Simulation summary

- bare Ru(0001), reaction HfCp(NMe2)3 → C11H22HfN3* + H* (by C-H scission; HfCp(NMe2)3 = (cyclopentadienyl)tris(dimethylamido)hafnium) at a full inhibitor layer of pivalic acid (bound by tBuCOOH → C5H9O2* + ½ H2; 3.8 per nm²), 1.57 nm² cell: r2SCAN+rVV10 Bader partial charge on the reacting Ru atom in the transition-state structure 0.02 e, Bader partial charge on the reacting C atom in the transition-state structure 0.62 e, Bader partial charge on the reacting H atom in the transition-state structure -0.19 e